formula & symmetry & system & method & remark & result \\
\hline
Hf3NbN4 & R-3m & (11-20) surface, 4.7 Å film & HISS & doubtful: it includes the strain energy of another functional's geometry & surface energy per unit area 2.98 J/m2 \\
K2NbO6Sn & No. 225 & Nb_Sn^× center, 40-atom supercell, referenced to the pure elements & mBEEF & doubtful: it includes the strain energy of another functional's geometry & formation energy -6.29 eV \\
CuAg3Al4O8 & R-3m & - & hybrid DFT (HSE06) & - & excess enthalpy over a mechanical mixture of R-3m CuAlO2 and R-3m AgAlO2 10.86 meV per atom \\
O6TaTi2 & No. 162 & (11-20) surface plane, slab thickness = 7.4 Å & SevenNet-0 (machine-learned potential) & - & surface energy per unit area 0.89 J/m2 \\
B6Fe2U & No. 71 & - & DFT-LDA & - & electronic density of states near the Fermi level (within about 0.4 eV) 0.796 states/eV per atom; degree of spin polarisation around EF 8.71 %; maximum spin magnetic moment on a single atom 0.381 μB \\
W3GeSi5 & Fmm2 & neutral Ge-on-W antisite (next to 3 Ge and 7 Si), 27-atom cell & HISS & - & electronic density of states near the Fermi level (within about 0.4 eV) 0.172 states/eV per atom \\
YSc2Sb3 & - & (100) film, about 8 Å thick ({110} on the underlying cubic axes), with Lu for the outermost Y & DFT (PBEsol) & - & work function Φ 4.15 eV \\
Al2BaTe4 & No. 125 & (1 0 1) surface plane, slab thickness = 5.2 Å & HISS & - & computed Eg^dir 3.147 eV \\
TlIn4I5 & Immm & (100) surface, 9.6 Å film & hybrid DFT (HSE06) & - & computed band gap 2.69 eV \\
BaBi3Pt & No. 1 & La_Ba center, substituted fraction x = 1/6 & DFT (r2SCAN) & - & ΔE_sub 0.16 eV \\
In2LaPdRh & No. 129 & (1 0 0) surface plane, slab thickness = 4.5 Å & DFT (r2SCAN) & - & mean nearest-neighbour distance 2.649 Å; z_max − z_min of the slab's atomic positions 3.192 Å; shortest interatomic distance 2.646 Å \\
AlHf4P & No. 97 & Nb_Hf center, substituted fraction x = 1/16 & hybrid DFT (HSE06) & - & electronic density of states near the Fermi level (within about 0.4 eV) 0.309 states/eV per atom \\